Computed values

Q: What does r²SCAN give for Nb$_{3}$IrB$_{4}$ (Pmmm)?
A: The crystallographic density D$_{x}$ is 9.74 g/cm3, the energy relative to the most stable decomposition products is 52 meV per atom, the E$_{coh}$ per atom is 7.14 eV atom⁻¹ and the DOS at the Fermi level is 0.49 per eV per atom.

Task: estimate the GGA-PBEsol result for CsRaBiTeO$_{6}$ (P4$_{2}$/mmc).
Answer: crystallographic density D$_{x}$ 8.27 g/cm3

Q: What does r2SCAN+rVV10 give for bixbyite-type bismuth(III) oxide?
A: The crystallographic density D$_{x}$ is 9.11 g/cm3, the energy relative to the most stable decomposition products is 120 meV per atom and the E$_{coh}$ per atom is 3.95 eV atom⁻¹.
Experimentally, Bi2O3 (P21/c) has a cohesive energy of 3.61 eV per atom (heats of formation). Experimentally, Bi2O3 (bismite, P21/c) has a density of 9200 kg/m³, or 9.2 g/cm³ (298 K).

Task: estimate the GGA-PBEsol result for LiCu2PSe4 (I-4).
Answer: crystallographic density D$_{x}$ 4.87 g/cm3 and energy relative to the most stable decomposition products 40 meV per atom

Task: estimate the GGA-PBEsol result for NaLaNi4In4 (P2/m).
Answer: crystallographic density D$_{x}$ 7.18 g/cm3, energy relative to the most stable decomposition products 96 meV per atom and DOS at the Fermi level 0.54 per eV per atom

Task: estimate the r²SCAN result for spinel cadmium aluminate (Fd$\bar{3}$m).
Answer: crystallographic density D$_{x}$ 5.22 g/cm3, energy relative to the most stable decomposition products 28 meV per atom and E$_{coh}$ per atom 5.49 eV atom⁻¹

Q: What does r²SCAN give for Cr$_{4}$V$_{16}$AsTe$_{15}$ (Pm)?
A: The crystallographic density D$_{x}$ is 6.40 g/cm3, the energy relative to the most stable decomposition products is 101 meV per atom, the E$_{coh}$ per atom is 3.95 eV atom⁻¹ and the DOS at the Fermi level is 0.22 per eV per atom.

Task: estimate the r²SCAN result for SrTa$_{19}$Ru$_{10}$ (P4/mmm).
Answer: crystallographic density D$_{x}$ 14.84 g/cm3, energy relative to the most stable decomposition products 56 meV per atom, E$_{coh}$ per atom 7.49 eV atom⁻¹ and DOS at the Fermi level 0.56 per eV per atom